First-principles data

| crystal | symmetry | functional | C_abs/V of a small sphere in water (400–700 nm) [μm²/μm³] | C_abs/V of a small sphere in water (700–1350 nm) [μm²/μm³] |
|---|---|---|---|---|
| BaCa3Pt | #31 | r2SCAN+rVV10 | 52 | 7.1 |